{"formula": "orthorhombic Hf-Al compound HfAl", "sg": "Cmcm, No. 63", "case": "atomic site-swapping disorder, S_LRO = 0.00, versus 1 for the ordered crystal and 0 for random site occupancy", "xc": "PBEsol", "remark": "the lattice partly rebuilt itself on relaxing; a cell changed shape, which a film might not allow", "root-mean-square displacement of atoms from their ideal lattice positions [Å]": 0.71, "largest principal strain against the perfect crystal at equal volume (in any cell, uncertain by up to 2 points) [%]": 12.0}